DFT-LDA gives the (11-20) surface of BaGeAs (P-6m2) (13.7 Å film) a theoretical electronic band gap of 0.00 eV.
HISS gives the (110) surface of KNaPdSe2 (Cmc21) (3.6 Å film) a theoretical electronic band gap of 1.94 eV.
HSE predicts that a P substitutional on O (P_O) (next to 1 Ge and 1 Hf) in Sr3HfGe2O9 (P-3m1, #164) (1 of 27 replaced) has a theoretical width of the largest electronic gap close to E_F of 1.873 eV, a theoretical HOMO-LUMO gap of 1.873 eV, a total magnetization of the cell of 1 μB and a maximum site-projected spin moment of 0.383 μB.
HISS predicts that a (100)-oriented surface of Pt4Pd4Bi (I4/mmm, #139) (t_film = 16.9 Å) has a D(E) averaged from about 0.2 eV below to about 0.2 eV above E_F of 0.574 states/eV per atom.
GGA-PBEsol predicts that a (001)-oriented film of Rh3Ni4 (slab thickness ca. 12 Å, Miller indices {100} in the underlying cubic lattice, Co substitution at the outermost Rh positions) has a WF of 4.71 eV.
r2SCAN+D3(BJ)-ATM predicts that a neutral Ta vacancy in Li3TaO4 (C2/m) (48-atom cell) has a total magnetization of the cell of 5 μB and a maximum site-projected spin moment of 0.992 μB.
r²SCAN gives the (101) surface of Ra2TeH2 (I4/mmm) (12.7 Å film) a conduction band minimum below the vacuum level of 0.55 eV.
HSE gives Rb2Al2SeS3 (Pm, #6) a crystallographic density D_x of 2.493 g/cm3, an average nearest-neighbor distance ⟨d_NN⟩ of 2.557 Å, an a-axis lattice constant of 7.165 Å, a lattice parameter b of 5.864 Å, a unit cell dimension c of 7.276 Å and an interaxial angle β in the conventional cell of 119.4 degrees.
DFT-LDA gives a Mo substitutional on Ta (Mo_Ta) (site 3 of 3) in Ta3WO6 (R3, #146) (1 of 12 replaced) (remark: doubtful: it includes the strain energy of another functional's geometry) a substitution energy E_sub of 0.48 eV.
GGA-PBEsol predicts that the (100) surface of TlFeS2 (C2/m) (15.1 Å film) (remark: not the ground state; doubtful) has a WF of 4.04 eV.
GGA-PBEsol predicts that a neutral vacant In site (Vac_In) (site 3 of 4) in In7As5Sb2 (I-4m2, #119) (28 atoms per supercell) has a theoretical HOMO-LUMO gap of 0.000 eV.
GGA-PBEsol gives Zr3CoAl3Sn2 (P-62m, #189) a magnetic moment of 0.12 μB per atom.
r2SCAN+rVV10+SOC predicts that the (001) surface of LaAuS2 (Pmma) (5.8 Å film) (remark: doubtful: it includes the strain energy of another functional's geometry) has a specific surface energy of 0.43 J m⁻².
GGA-PBEsol predicts that a (111) film of SrTl3 (about 8 Å thick, with Ca for the outermost Sr) has a theoretical electronic band gap of 0.00 eV.
GW (G₀W₀@r2SCAN) gives a neutral vacant Se site (Vac_Se) in KTl2TaSe4 (I-42m, #121) (32 atoms per supercell) a theoretical width of the largest electronic gap close to E_F of 1.811 eV and a theoretical HOMO-LUMO gap of 1.131 eV.
HSE predicts that La6AlCrO2 (Fm-3m) has a D(E) averaged from about 0.4 eV below to about 0.4 eV above E_F of 0.660 states/eV per atom, a spin polarization P close to the Fermi level of -3.90 % and a maximum site-projected spin moment of 4.042 μB.
r²SCAN gives neutral antisite Pt on the Ga sublattice (Pt_Ga) (next to 1 Ga and 3 Pt) in Y3PtGa3 (P-1, #2) (28-atom cell, chemical potentials of the pure elements) a defect formation energy of -0.30 eV.
HISS gives the (11-20) surface of RbK3Na2As2 (P3m1) (13.3 Å film) a theoretical minimum vertical band gap of 0.565 eV.
HSE predicts that a (110)-oriented surface of BaSn2Te3 (Pmc21, #26) (t_film = 12.3 Å) has a specific surface energy of 0.31 J m⁻².
LDA (VWN) gives a (10-11)-oriented surface of AuAg (P-3m1, #164) (t_film = 9.6 Å) a D(E) averaged from about 0.2 eV below to about 0.2 eV above E_F of 0.289 states/eV per atom.
SOGGA predicts that Pd8CuGe2 (Immm, #71) (remark: doubtful: it includes the strain energy of another functional's geometry) has a formation enthalpy of -0.35 eV/atom.
vdW-DF3-opt1 gives Nb5Au (Cmmm, #65) a theoretical electronic band gap of 0.00 eV.
r²SCAN gives the (110) surface of TaNb2Mo3 (P4/mmm) (6.8 Å film) a WF of 4.65 eV.
r²SCAN gives LaO2 (P-1, #2) a formation enthalpy of -3.03 eV/atom.